{"formula": "gaseous TeH(NMe2)", "case": "name: (dimethylamido)hydridotellurium", "xc": "ωB97M-V//ωB97X-D3(BJ)", "Te(5p) character of the hole left by vertical ionisation [%]": 97, "RMS radius of the orbital vacated by vertical ionization [angstrom]": 1.6}